Calculated properties

According to PBEsol+DMFT, tetragonal Pt9CrSc2 in No. 123 has a largest lasting moment of a d shell in the paramagnet of 3.777 μB and a largest instantaneous moment of a d shell of 3.970 μB.
According to DFT-r2SCAN, tetragonal Ag2Ta3 in No. 139 has a density of states within about 0.2 eV of the Fermi level of 0.566 states/eV per atom.
According to DFT-r2SCAN, the orthorhombic BiCa2Na3O6(001) surface in No. 70 (slab thickness = 14.9 Å) has an electron affinity of 2.3 eV.
At the r²SCAN+SOC level, Ta3WMo2 in Cmmm shows a formation energy of -0.1 eV/atom.
According to DFT-r2SCAN, trigonal CoTeS in No. 156 has a computed band gap of 0.0 eV.
At the DFT-PBEsol level, tetragonal Ba4PBiO in No. 107 shows a formation energy of -1.5 eV/atom.
According to DFT (LDA), the tetragonal Al2AgNi(110) surface in No. 123 (slab thickness = 8.2 Å) (remark: doubtful) has a density of states within about 0.2 eV of the Fermi level of 0.444 states/eV per atom.
At the PET-OMat-S (machine-learned potential) level, the rhombohedral Rh4FeSi2(10-11) surface in No. 166 (slab thickness = 10.4 Å) shows a surface energy of 1.9 J/m2.
According to LAK, K2LaO6At in Fm-3m (remark: doubtful: it includes the strain energy of another functional's geometry) has a formation energy of -1.9 eV/atom.
At the DFT-PBEsol level, the neutral Va_Y defect (site 1 of 2) in tetragonal AgPd12Y3 in No. 123 (32 atoms per supercell, pure elements as reference) shows a formation energy of 5.5 eV.
According to r²SCAN+rVV10, the orthorhombic PdNbSi(110) surface in No. 62 (slab thickness = 6.5 Å) has a density of states within about 0.2 eV of the Fermi level of 0.661 states/eV per atom.
According to DFT-PBEsol, the tetragonal RuLaNAs(100) surface in No. 129 (slab thickness = 6.1 Å) has a work function of 3.5 eV.
According to DFT-HSE06, the tetragonal CoFe5Mn2(100) surface in No. 107 (slab thickness = 7.9 Å) has a net magnetic moment of 2.9 μB/atom.
At the BEEF-vdW level, the tetragonal Co3RhMn4(100) surface in No. 139 (slab thickness = 6.1 Å) shows a computed band gap of 0.0 eV.
According to DFT-HSE06, the orthorhombic Ba4P2O(110) surface in No. 64 (slab thickness = 9.7 Å) has a computed smallest direct gap of 1.447 eV.
At the r²SCAN+SOC level, the tetragonal GaCuPt2(100) surface in No. 139 (slab thickness = 9.9 Å) (remark: doubtful) shows a density of states within about 0.2 eV of the Fermi level of 0.383 states/eV per atom.
At the r²SCAN+rVV10 level, Cr substituting for Si in Ag4SiO4 in P42/n (1 in 4) shows a substitution energy of 3.0 eV.
According to DFT-r2SCAN, the Nb_In defect in body-centered tetragonal In (substitution level 1/32) (remark: doubtful) has a substitution energy of 1.1 eV.
At the DFT-r2SCAN level, the Au_Sn defect in orthorhombic Al4SnO7 in No. 31 (substitution level 1/4) shows a net spin moment of the cell of 1 μB and a largest spin moment on one atom of 0.425 μB.
According to DFT (LDA), the orthorhombic Al2InSb3(010) surface in No. 44 (slab thickness = 6.7 Å) has an ionization energy of 4.8 eV.
According to r²SCAN+D3(BJ), monoclinic SbAsSSe2 in No. 8 has an onset of strong absorption (10 per μm) of 1.345 eV, a reflectance at 589 nm of 52.58 %, a refractive index at 589 nm of 4.993, an extinction coefficient at 589 nm of 2.490, a refractive index at 193 nm of 0.980 and an extinction coefficient at 193 nm of 1.693.
According to DFT-PBEsol, cubic CsFrTeCl6 in No. 216 has a volume of 32 Å³/atom.
At the DFT-r2SCAN level, orthorhombic Zn3Hg4CdTe8 in No. 35 shows a computed widest gap near the Fermi level of 0.409 eV and a computed gap between filled and empty levels of 0.409 eV.
At the optB88-vdW level, tetragonal BiAu4Sr4Sb in No. 83 (remark: doubtful: it includes the strain energy of another functional's geometry) shows an energy of mixing from Sr2Au2Bi and Sr2Au2Sb in the P4/mbm structure of 0.082 meV/atom.
At the PET-OMat-S (machine-learned potential) level, monoclinic Li6P2Te7Se in No. 6 (remark: doubtful: the cell and its end members may not have kept one structure) shows an energy of mixing from Li3PSe4 and Li3PTe4 in the Pmn21 structure of 1.574 meV/atom.
At the N12 level, the hexagonal CuBaSb(11-20) surface in No. 194 (slab thickness = 9.1 Å) shows an electron affinity of 2.2 eV.
At the r²SCAN+SOC level, Pb substituting for Ga in Zr6FeGa2 in P-62m (1 in 6) shows a density of states within about 0.4 eV of the Fermi level of 0.995 states/eV per atom.
At the DFT-r2SCAN level, a (110) film of Ga4Ca3Si2 (thickness ≈ 8 Å, indices referred to the ordered cell, Sr substituted for the outermost Ca) shows a work function of 3.7 eV.
According to DFT-r2SCAN, the tetragonal CoTaZrSi2(100) surface in No. 119 (slab thickness = 5.7 Å) (remark: doubtful) has a surface energy of 2.1 J/m2.
At the DFT-r2SCAN level, the (11-20) surface of Cd4SnS4Se in R3m (5.8 Å film) (remark: doubtful: the gap is so narrow that the bands may be crossed or inverted) shows a computed smallest direct gap of 0.165 eV.
According to DFT (LDA), the (101) surface of Y8Ti in I4/mmm (8.8 Å film) has a work function of 3.0 eV.
At the DFT-PBEsol level, the hexagonal SrTe(10-10) surface in No. 194 (slab thickness = 15.9 Å) shows an ionization energy of 5.1 eV.